First-principles data

When the reaction SiH3Cl* → SiH2Cl* + H* on Si-terminated tetragonal WSi2(112) precovered with 9.6 Si per nm² (1.24 nm² cell) is calculated with optB88-vdW//rev-vdW-DF2 (remark: not checked against measurements; the surface itself rearranges), the reaction energy (each species adsorbed separately) is -0.47 eV.

We ran optB88-vdW//rev-vdW-DF2 on MoCl5* + SiI3* → MoCl4* + SiClI3* on the Si-terminated hexagonal MoSi2(10-11) surface (remark: this method puts whole depositions too far uphill; the surface itself rearranges; an adsorbate has partly split) and found that its reaction energy (each species adsorbed separately) is 0.68 eV.

When the dissociation of adsorbed CHCCHCCH into adsorbed CHCCHCC and H on Ir(100) is calculated with optB88-vdW//rev-vdW-DF2 (remark: not checked against measurements), the reaction energy (each species adsorbed separately) is 0.32 eV.

We ran ωB97M-V//r2SCAN+rVV10 on the reaction H* + H* → H2(g) (recombinative desorption) at two bonded surface atoms (Ga-H and Sb-H) on otherwise clean GaAs(110) surface (A = 1.35 nm² per surface cell) (remark: not checked against measurements) and found that its reaction energy (to the separated products) is -0.03 eV, its reaction energy (to the adsorbed products, before desorption) is -0.15 eV and its desorption energy of the gaseous product is 0.12 eV.

When the reaction Ta-O-H* + GaMe3 → Ta-O-GaMe2* + CH4 (next cycle's ligand exchange; following O-H* + TaCl5 → O-TaCl4* + HCl and then O-TaCl4* + H2O → O-TaCl3(OH)* + HCl and then O-TaCl3(OH)* + H2O → O-TaCl2(OH)2* + HCl and then O-TaCl2(OH)2* + H2O → O-TaCl(OH)3* + HCl and then O-TaCl(OH)3* + H2O → O-Ta(OH)4* + HCl; the grafted Ta is bonded to one O and one OH of the surface) on α-cristobalite SiO2(101) with 4.9 single silanols per nm² (1.63 nm² cell) is calculated with rev-vdW-DF2//r2SCAN+rVV10 (remark: not checked against measurements; other bonds change too), the reaction energy (from the separated reactants to the separated products) is -1.60 eV, the reaction energy (from the separated reactants to the adsorbed products, before desorption) is -1.79 eV and the desorption energy of the gaseous product is 0.19 eV.

We ran ωB97M-V//r2SCAN+rVV10 on the ligand transfer F* + AlCl(CH3)2 → CH3* + AlFCl(CH3), which hands CH3 to the added Zr atom (originally bonded to 6 F) on β-ZrF4(100) with one additional formula unit of ZrF4 (surface area of 1.54 nm² per cell) (remark: not checked against measurements; a surface atom is also pulled from its site) and found that its reaction energy (from the separated reactants to the adsorbed products, before desorption) is -1.40 eV.

When the reaction Al-O + NH3 → Al-NH2 + H-O of one molecule with one Al-O bond in amorphous-phase LaAlO3 (scission of one typical 1.76 Å bond, first shell of attacked Al: 4 O, of departing O: 2 Al + 1 La, O-centered angles involving this bond 120° and 134°) is calculated with r2SCAN on r2SCAN+rVV10 geometries (remark: the same calculation in r2SCAN+rVV10 missed its lab check on reaction energies; a learned potential made the glass; other bonds change too; the search is unsure in glasses with a metal; the attacked bond doesn't fully break), the reaction energy (from the free gas and the empty glass, negative if favourable) is 1.55 eV.

We ran rev-vdW-DF2 on the reaction Ni(Cp)* → Ni(cyclo[CCHCHCHCH])* + H* on Si-terminated NiSi2(111) precovered with 15.6 Ni per nm² (in-plane cell area 1.15 nm²) (remark: this method puts whole depositions too far uphill) and found that its reaction energy (each species adsorbed separately) is 0.79 eV.